Calculated properties

* hexagonal silicon carbide (P63mc), single Shockley stacking fault (1SSF) (4,2) on the (0001) plane, 6H polytype, Zhdanov notation read towards the Si face, fault repeat distance 45 Å: HSE06 on r²SCAN geometries computed band gap of the unfaulted crystal 2.913 eV
* InN (P63mc), inversion domain boundary of the type IDB* on (10-10), under 2% compressive biaxial strain in the plane, repeated every 32 Å: HSE06 on r²SCAN geometries (remark: not checked against measurements) computed band gap of the unfaulted crystal 0.716 eV
* Si (Fd-3m), intrinsic stacking fault on (111), repeated every 44 Å: HSE06 on r²SCAN geometries computed band gap of the unfaulted crystal 1.139 eV
* hexagonal beryllium oxide (P63mc), I3 stacking fault, also called T2, on the (0001) plane, with a periodicity of 52 Å: TASK on r²SCAN geometries (remark: not checked against measurements) computed band gap of the unfaulted crystal 9.925 eV
* InP (P63mc), prismatic stacking fault on (11-20), with a shift of 1/2[1-101], repeated every 29 Å: TASK on r²SCAN geometries (remark: not checked against measurements) computed band gap of the unfaulted crystal 1.903 eV